MoBi₈Y₇Ca₈Se₃₂ (space group No. 12) was studied in HSEsol, where its computed Eg equals 1.47 eV.